SrLaAuTe3 (space group Cmcm) by r2SCAN+rVV10 => gap slope with pressure -35.4 meV/GPa, calculated gap slope with log volume 1.42 eV, calculated least direct gap slope with log volume 0.80 eV, hydrostatic bulk modulus 40.3 GPa